DFT results

r2SCAN meta-GGA predicts that NaAgTlPO$_{4}$ (I$\bar{4}$) has an energy of formation of -1.8 eV per atom.